First-principles data

trigonal LiTlZnSe2 (No. 156) by r²SCAN+rVV10 → theoretical widest band gap in the vicinity of the Fermi level 1.117 eV, theoretical HOMO-LUMO energy gap ΔEHL 1.117 eV
GaAl5P3As3 (Pm), neutral P-on-As antisite (site 2 of 3), 24-atom cell by r2SCAN → theoretical widest band gap in the vicinity of the Fermi level 1.781 eV, theoretical HOMO-LUMO energy gap ΔEHL 1.781 eV
monoclinic HfS3 (No. 11), gallium at the sulfur position (site 2 of 3), 1 out of 24 by MGGAC → theoretical widest band gap in the vicinity of the Fermi level 0.692 eV, theoretical HOMO-LUMO energy gap ΔEHL 0.000 eV [measured: undoped HfS3 (ZrSe3 type, P21/m): optical gap 2.8 eV (optical absorption)]
monoclinic Hf2SnSe5Te (No. 8), neutral tin on the hafnium site (next to 5 Se and 1 Te), 27-site supercell by MN15 (remark: doubtful) → theoretical widest band gap in the vicinity of the Fermi level 1.878 eV, theoretical HOMO-LUMO energy gap ΔEHL 1.878 eV
chalcopyrite AgInSe2 by PBE0 → theoretical widest band gap in the vicinity of the Fermi level 1.569 eV, theoretical HOMO-LUMO energy gap ΔEHL 1.569 eV [measured: band gap 1.24 eV (chalcopyrite, direct)]
trigonal Ge6SSe4Te (No. 156) by HSE06 → theoretical widest band gap in the vicinity of the Fermi level 0.484 eV, theoretical HOMO-LUMO energy gap ΔEHL 0.484 eV
B-V2O5 (C2/c), Sn substituting for V, 1 in 12 by HSE06 → theoretical widest band gap in the vicinity of the Fermi level 2.660 eV, theoretical HOMO-LUMO energy gap ΔEHL 0.000 eV [measured: undoped V2O5 (Pmmn): band gap 2.23 eV]
chalcopyrite ZnSnP2 (No. 122), silicon at the zinc position, 1 out of 8 by HSE06 → theoretical widest band gap in the vicinity of the Fermi level 0.976 eV, theoretical HOMO-LUMO energy gap ΔEHL 0.000 eV [measured: ZnSnP2 (chalcopyrite, I-42d): band gap 1.45 eV (300 K, direct, undoped)]
GaB4P4Sb (I-4), C substituting for P, 1 in 16 by MS1 → theoretical widest band gap in the vicinity of the Fermi level 1.362 eV, theoretical HOMO-LUMO energy gap ΔEHL 0.000 eV
monoclinic SrCaU2O8 (No. 10), nitrogen at the oxygen position (site 2 of 4), 1 out of 16 by DD-r²SCANH (remark: doubtful) → theoretical widest band gap in the vicinity of the Fermi level 2.268 eV
BaSr2S3 (Immm) by DD-PBE0+SOC → theoretical widest band gap in the vicinity of the Fermi level 3.834 eV, theoretical HOMO-LUMO energy gap ΔEHL 3.834 eV
monoclinic In3Ga6As8Te (No. 8), middle one of the dopant pairs by HSE06 → theoretical widest band gap in the vicinity of the Fermi level 0.520 eV, theoretical HOMO-LUMO energy gap ΔEHL 0.000 eV
trigonal GeSb4Te7, aluminum at the antimony position (site 2 of 2), 1 out of 16 by PBE0 → theoretical widest band gap in the vicinity of the Fermi level 1.144 eV, theoretical HOMO-LUMO energy gap ΔEHL 1.144 eV [measured: GeSb4Te7 (amorphous): optical gap 0.5 eV (film, optical transmission)]
orthorhombic VNbO4 (No. 51), cobalt at the vanadium position, 1 out of 4 by HISS (remark: doubtful) → theoretical widest band gap in the vicinity of the Fermi level 2.770 eV
rhombohedral Mg3Zn4Se7 (No. 160), neutral selenium vacancy defect (site 4 of 7), 42-site supercell by optB88-vdW → theoretical widest band gap in the vicinity of the Fermi level 1.480 eV, theoretical HOMO-LUMO energy gap ΔEHL 1.480 eV
Cd7S6Se (R3m) by LDA → theoretical widest band gap in the vicinity of the Fermi level 0.651 eV, theoretical HOMO-LUMO energy gap ΔEHL 0.651 eV
In5Al3P3As5 (Pm), neutral As-on-P antisite (next to 4 In), 32-atom cell by PBEsol → theoretical widest band gap in the vicinity of the Fermi level 0.648 eV, theoretical HOMO-LUMO energy gap ΔEHL 0.648 eV
monoclinic MnI2O6 (No. 4), nitrogen at the oxygen position (site 6 of 6), 8.33% N substitution by HSE06 (remark: not the ground state; doubtful) → theoretical widest band gap in the vicinity of the Fermi level 1.745 eV
tetragonal RbK4CuO2Se (No. 123) by HSE06 → theoretical widest band gap in the vicinity of the Fermi level 2.607 eV, theoretical HOMO-LUMO energy gap ΔEHL 2.607 eV
monoclinic MgCdZn3O5 (No. 8), neutral cadmium on the zinc site (site 3 of 3), 30-site supercell by LDA → theoretical widest band gap in the vicinity of the Fermi level 0.631 eV, theoretical HOMO-LUMO energy gap ΔEHL 0.631 eV
rhombohedral Mg2Cd3S5 (No. 160) by r²SCAN-L → theoretical widest band gap in the vicinity of the Fermi level 1.943 eV, theoretical HOMO-LUMO energy gap ΔEHL 1.943 eV
Cu2ZnSiS2Se2 (C2), Cl substituting for S, 10% Cl by HSE06 (remark: doubtful) → theoretical widest band gap in the vicinity of the Fermi level 1.103 eV
monoclinic In2Al4PAs5 (No. 8), sulfur at the arsenic position (site 3 of 5), 1 out of 15 by LDA → theoretical widest band gap in the vicinity of the Fermi level 0.933 eV, theoretical HOMO-LUMO energy gap ΔEHL 0.000 eV
trigonal PbCd2STe2 (No. 156), zinc at the cadmium position (next to 4 Te), 1 out of 8 by RS-DDH → theoretical widest band gap in the vicinity of the Fermi level 1.753 eV, theoretical HOMO-LUMO energy gap ΔEHL 1.753 eV
monoclinic Hf2ZrTiSe8 (No. 12), bismuth at the hafnium position, 1 out of 8 by r²SCAN+rVV10 → theoretical widest band gap in the vicinity of the Fermi level 0.401 eV, theoretical HOMO-LUMO energy gap ΔEHL 0.000 eV
W2Mo3Se10, phosphorus at the selenium position (site 2 of 5) in a sheet, 1 out of 20 by HSE06 → theoretical widest band gap in the vicinity of the Fermi level 1.127 eV, theoretical HOMO-LUMO energy gap ΔEHL 0.474 eV, total spin moment per cell 1 μB
ZnAl2O4 spinel (Fd-3m), Sc substituting for Al, 1 in 16 by HSE06 → theoretical widest band gap in the vicinity of the Fermi level 5.901 eV, theoretical HOMO-LUMO energy gap ΔEHL 5.901 eV
triclinic KAuCdSe2 (No. 2) by HSE06 → theoretical widest band gap in the vicinity of the Fermi level 2.576 eV, theoretical HOMO-LUMO energy gap ΔEHL 2.576 eV
rhombohedral Ga4Al3P4As3 (No. 160) by HISS → theoretical widest band gap in the vicinity of the Fermi level 2.214 eV, theoretical HOMO-LUMO energy gap ΔEHL 2.214 eV
4H-ZnS by r²SCAN0 → theoretical widest band gap in the vicinity of the Fermi level 4.449 eV, theoretical HOMO-LUMO energy gap ΔEHL 4.449 eV [measured: band gap 3.85 eV (4H)]
InGa3P2As2 (P-4m2) by r²SCAN+SOC → theoretical widest band gap in the vicinity of the Fermi level 1.052 eV, theoretical HOMO-LUMO energy gap ΔEHL 1.052 eV
Sn3S4Se2, phosphorus at the selenium position in a sheet, 25% P substitution by HSE06 (remark: doubtful: the k-mesh, or the interpolation on it, may be too coarse) → theoretical widest band gap in the vicinity of the Fermi level 1.063 eV, total spin moment per cell 0.000 μB, highest spin magnetic moment among all atomic sites 0.000 μB